DFT results

At the DFT-PBEsol level, MnRu<sub>3</sub>Pt<sub>2</sub>Pd<sub>2</sub> (Pmmm, orthorhombic) (in the MnFe<sub>3</sub>Pt<sub>2</sub>Pd<sub>2</sub> lattice) shows a mean NN distance of 2.586 angstrom and a mean bond length between the Ru site and its 12 nearest neighbours of 2.657 angstrom.
According to DFT (LDA), HfSi<sub>2</sub>C<sub>3</sub> (Cmc2<sub>1</sub>, orthorhombic) (remark: doubtful: the gap is so narrow that the bands may be crossed or inverted) has a calculated band gap of 0.06 eV.
According to PBE+D3(BJ), Mg<sub>2</sub>BiTe<sub>2</sub> (P6<sub>3</sub>/mmc, hexagonal) has a DOS within ~0.2 eV of E<sub>F</sub> of 0.805 states/eV per atom.
At the vdW-DF level, hafnium titanate (HfTiO<sub>4</sub>) (P-4m2, tetragonal) (remark: doubtful) shows a hole conductivity effective mass (directional harmonic mean) of 1.156 mₑ.
According to DFT (r2SCAN), Hf<sub>3</sub>TiCN<sub>3</sub> (P4mm, tetragonal) ((110) plane strained biaxially by -1%) has a length of lattice vector a of 3.171 angstrom, a c lattice constant of 8.876 angstrom, a D<sub>calc</sub> of 11.86 g/cm3, a mean NN distance of 2.164 angstrom, a shortest bond length from C to its first coordination sphere of 2.132 angstrom and a maximum distance from C to its first-shell neighbors of 2.258 angstrom.
According to MACE-MPA-0 (machine-learned potential), ruthenium monosilicide (RuSi) (P6<sub>3</sub>/mmc, hexagonal) (hexagonal wurtzite as starting point) has an enthalpy of formation of -0.08 eV atom⁻¹. In experiments on RuSi (phase not stated), the formation enthalpy is -67 kJ/mol (298 K).
At the MACE-MPA-0 (machine-learned potential) level, gallium-I (+0.8% [010] uniaxial strain) shows a strain energy per atom of 0.185 meV per atom and a uniaxial normal stress (compression negative) of 0.381 GPa.
According to PET-OMat-S (machine-learned potential), Ga<sub>2</sub>AlSbAs<sub>2</sub> (Cm, monoclinic) has an enthalpy of formation of -0.29 eV atom⁻¹.